Calculated properties

Calculations on Li4Pd3 (I4/mmm) with r²SCAN yield an imaginary part of the dielectric constant due to interband transitions at 3 eV of 7.6 and an imaginary part of the dielectric constant due to interband transitions at 5 eV of 3.2.
Calculations on CaInSn (P21/c) with r²SCAN yield an imaginary part of the dielectric constant due to interband transitions at 0.5 eV of 13, an imaginary part of the dielectric constant due to interband transitions at 0.75 eV of 16, an imaginary part of the dielectric constant due to interband transitions at 1 eV of 22, an imaginary part of the dielectric constant due to interband transitions at 1.25 eV of 26, an imaginary part of the dielectric constant due to interband transitions at 1.5 eV of 32 and an imaginary part of the dielectric constant due to interband transitions at 2 eV of 33.
Calculations on Sc3Hf2Zn3 (Immm) with r²SCAN yield an imaginary part of the dielectric constant due to interband transitions at 0.5 eV of 65, an imaginary part of the dielectric constant due to interband transitions at 0.75 eV of 35, an imaginary part of the dielectric constant due to interband transitions at 1 eV of 27, an imaginary part of the dielectric constant due to interband transitions at 1.25 eV of 24, an imaginary part of the dielectric constant due to interband transitions at 1.5 eV of 22 and an imaginary part of the dielectric constant due to interband transitions at 2 eV of 18.
With r²SCAN, we obtain for Ca₂Zn₄AlGe₃ (P4̄m2, tetragonal) an imaginary part of the dielectric constant due to interband transitions at 3 eV of 22 and an imaginary part of the dielectric constant due to interband transitions at 5 eV of 6.6.
Calculations on ordered RuSn₀.₅Ge₀.₅ (P4/mmm, tetragonal) with r²SCAN yield an imaginary part of the dielectric constant due to interband transitions at 0.5 eV of 59, an imaginary part of the dielectric constant due to interband transitions at 0.75 eV of 25, an imaginary part of the dielectric constant due to interband transitions at 1 eV of 18, an imaginary part of the dielectric constant due to interband transitions at 1.25 eV of 19, an imaginary part of the dielectric constant due to interband transitions at 1.5 eV of 17 and an imaginary part of the dielectric constant due to interband transitions at 2 eV of 19.
Calculations on Ba₂Mg₃InGe₄ (P4̄m2, tetragonal) with r²SCAN yield an imaginary part of the dielectric constant due to interband transitions at 3 eV of 18 and an imaginary part of the dielectric constant due to interband transitions at 5 eV of 6.0.
Calculations on AgAu₂Bi (P4/mmm, tetragonal) with r²SCAN yield an imaginary part of the dielectric constant due to interband transitions at 3 eV of 16 and an imaginary part of the dielectric constant due to interband transitions at 5 eV of 5.3.
With r²SCAN, we obtain for NbBe₂ (Fd3̄m, cubic) an imaginary part of the dielectric constant due to interband transitions at 3 eV of 16 and an imaginary part of the dielectric constant due to interband transitions at 5 eV of 8.7.
Calculations on Ni₃Au₂Sn₂ (R3̄m, rhombohedral) with r²SCAN yield an imaginary part of the dielectric constant due to interband transitions at 3 eV of 13 and an imaginary part of the dielectric constant due to interband transitions at 5 eV of 9.5.
With r²SCAN, we obtain for CaYNi₂As₂ (P3̄m1, trigonal) an imaginary part of the dielectric constant due to interband transitions at 3 eV of 4.9 and an imaginary part of the dielectric constant due to interband transitions at 5 eV of 7.4.
With r²SCAN, we obtain for TiFeIrSn (F4̄3m, cubic) an imaginary part of the dielectric constant due to interband transitions at 3 eV of 21 and an imaginary part of the dielectric constant due to interband transitions at 5 eV of 12.
Calculations on Sr₄Mg₃Pd₂ (C2/m, monoclinic) with r²SCAN yield an imaginary part of the dielectric constant due to interband transitions at 3 eV of 4.3 and an imaginary part of the dielectric constant due to interband transitions at 5 eV of 2.3.
Calculations on YMg2Zn2 (I4/mmm) with r²SCAN yield an imaginary part of the dielectric constant due to interband transitions at 3 eV of 10 and an imaginary part of the dielectric constant due to interband transitions at 5 eV of 4.2.
With r²SCAN, we obtain for Zr6RuZn (I4/mmm) an imaginary part of the dielectric constant due to interband transitions at 0.5 eV of 87, an imaginary part of the dielectric constant due to interband transitions at 0.75 eV of 71, an imaginary part of the dielectric constant due to interband transitions at 1 eV of 54, an imaginary part of the dielectric constant due to interband transitions at 1.25 eV of 39, an imaginary part of the dielectric constant due to interband transitions at 1.5 eV of 35 and an imaginary part of the dielectric constant due to interband transitions at 2 eV of 27.
With r²SCAN, we obtain for DyMg₃ (Fm3̄m, cubic) an imaginary part of the dielectric constant due to interband transitions at 0.5 eV of 6.2, an imaginary part of the dielectric constant due to interband transitions at 0.75 eV of 15, an imaginary part of the dielectric constant due to interband transitions at 1 eV of 42, an imaginary part of the dielectric constant due to interband transitions at 1.25 eV of 42, an imaginary part of the dielectric constant due to interband transitions at 1.5 eV of 24 and an imaginary part of the dielectric constant due to interband transitions at 2 eV of 19.
Calculations on BaAg₂In₃ (Cmcm, orthorhombic) with r²SCAN yield an imaginary part of the dielectric constant due to interband transitions at 3 eV of 12 and an imaginary part of the dielectric constant due to interband transitions at 5 eV of 3.5.
Calculations on Sr2Zn2In (C2/c) with r²SCAN yield an imaginary part of the dielectric constant due to interband transitions at 0.5 eV of 65, an imaginary part of the dielectric constant due to interband transitions at 0.75 eV of 57, an imaginary part of the dielectric constant due to interband transitions at 1 eV of 44, an imaginary part of the dielectric constant due to interband transitions at 1.25 eV of 37, an imaginary part of the dielectric constant due to interband transitions at 1.5 eV of 27 and an imaginary part of the dielectric constant due to interband transitions at 2 eV of 12.
With r²SCAN, we obtain for Sc₄RuRh₂ (R3̄m, rhombohedral) an imaginary part of the dielectric constant due to interband transitions at 3 eV of 12 and an imaginary part of the dielectric constant due to interband transitions at 5 eV of 12.
Calculations on ordered LaIr₂In₀.₅Ga₁.₅ (P4̄m2, tetragonal) with r²SCAN yield an imaginary part of the dielectric constant due to interband transitions at 3 eV of 16 and an imaginary part of the dielectric constant due to interband transitions at 5 eV of 6.3.
With r²SCAN, we obtain for La₅Ag₂Au₅ (C2/m, monoclinic) an imaginary part of the dielectric constant due to interband transitions at 0.5 eV of 96, an imaginary part of the dielectric constant due to interband transitions at 0.75 eV of 56, an imaginary part of the dielectric constant due to interband transitions at 1 eV of 40, an imaginary part of the dielectric constant due to interband transitions at 1.25 eV of 29, an imaginary part of the dielectric constant due to interband transitions at 1.5 eV of 20 and an imaginary part of the dielectric constant due to interband transitions at 2 eV of 11.
With r²SCAN, we obtain for Sr2MgPt3Zn4 (P-4m2) an imaginary part of the dielectric constant due to interband transitions at 3 eV of 8.8 and an imaginary part of the dielectric constant due to interband transitions at 5 eV of 3.7.
Calculations on MgHfPd₂Cu₂Al₂ (P4̄m2, tetragonal) with r²SCAN yield an imaginary part of the dielectric constant due to interband transitions at 0.5 eV of 75, an imaginary part of the dielectric constant due to interband transitions at 0.75 eV of 45, an imaginary part of the dielectric constant due to interband transitions at 1 eV of 22, an imaginary part of the dielectric constant due to interband transitions at 1.25 eV of 22, an imaginary part of the dielectric constant due to interband transitions at 1.5 eV of 26 and an imaginary part of the dielectric constant due to interband transitions at 2 eV of 15.
With r²SCAN, we obtain for Hf₄GaGe (I422, tetragonal) an imaginary part of the dielectric constant due to interband transitions at 0.5 eV of 56, an imaginary part of the dielectric constant due to interband transitions at 0.75 eV of 28, an imaginary part of the dielectric constant due to interband transitions at 1 eV of 22, an imaginary part of the dielectric constant due to interband transitions at 1.25 eV of 21, an imaginary part of the dielectric constant due to interband transitions at 1.5 eV of 16 and an imaginary part of the dielectric constant due to interband transitions at 2 eV of 13.
With r²SCAN, we obtain for La₂Mg₃Ru₂ (C2/m, monoclinic) an imaginary part of the dielectric constant due to interband transitions at 3 eV of 15 and an imaginary part of the dielectric constant due to interband transitions at 5 eV of 5.2.
Calculations on Ca₂Zn₇Ga (P4̄m2, tetragonal) with r²SCAN yield an imaginary part of the dielectric constant due to interband transitions at 0.5 eV of 67, an imaginary part of the dielectric constant due to interband transitions at 0.75 eV of 41, an imaginary part of the dielectric constant due to interband transitions at 1 eV of 23, an imaginary part of the dielectric constant due to interband transitions at 1.25 eV of 21, an imaginary part of the dielectric constant due to interband transitions at 1.5 eV of 18 and an imaginary part of the dielectric constant due to interband transitions at 2 eV of 15.
Calculations on V2MnRu5 (I4/mmm) with r²SCAN yield an imaginary part of the dielectric constant due to interband transitions at 3 eV of 27 and an imaginary part of the dielectric constant due to interband transitions at 5 eV of 8.7.
Calculations on Mg₈PtGa₂ (C2/m, monoclinic) with r²SCAN yield an imaginary part of the dielectric constant due to interband transitions at 0.5 eV of 70, an imaginary part of the dielectric constant due to interband transitions at 0.75 eV of 40, an imaginary part of the dielectric constant due to interband transitions at 1 eV of 30, an imaginary part of the dielectric constant due to interband transitions at 1.25 eV of 40, an imaginary part of the dielectric constant due to interband transitions at 1.5 eV of 45 and an imaginary part of the dielectric constant due to interband transitions at 2 eV of 32.
Calculations on CaInSb (I4/mmm, tetragonal) with r2SCAN+rVV10 yield an imaginary part of the dielectric constant due to interband transitions at 3 eV of 12 and an imaginary part of the dielectric constant due to interband transitions at 5 eV of 5.6.
With r²SCAN, we obtain for Y₂PdGa₇ (P4mm, tetragonal) an imaginary part of the dielectric constant due to interband transitions at 3 eV of 18 and an imaginary part of the dielectric constant due to interband transitions at 5 eV of 8.2.
Calculations on MgAg₆Al₆ (P6/mmm, hexagonal) with r²SCAN yield an imaginary part of the dielectric constant due to interband transitions at 0.5 eV of 72, an imaginary part of the dielectric constant due to interband transitions at 0.75 eV of 99, an imaginary part of the dielectric constant due to interband transitions at 1 eV of 67, an imaginary part of the dielectric constant due to interband transitions at 1.25 eV of 44, an imaginary part of the dielectric constant due to interband transitions at 1.5 eV of 39 and an imaginary part of the dielectric constant due to interband transitions at 2 eV of 24.
With r²SCAN, we obtain for Sc3Cu4Ge4 (Immm) an imaginary part of the dielectric constant due to interband transitions at 3 eV of 18 and an imaginary part of the dielectric constant due to interband transitions at 5 eV of 9.1.
Calculations on LaRuAsO (P4/nmm) with r²SCAN yield an imaginary part of the dielectric constant due to interband transitions at 0.5 eV of 1.8, an imaginary part of the dielectric constant due to interband transitions at 0.75 eV of 4.4, an imaginary part of the dielectric constant due to interband transitions at 1 eV of 4.1, an imaginary part of the dielectric constant due to interband transitions at 1.25 eV of 4.5, an imaginary part of the dielectric constant due to interband transitions at 1.5 eV of 4.5 and an imaginary part of the dielectric constant due to interband transitions at 2 eV of 22.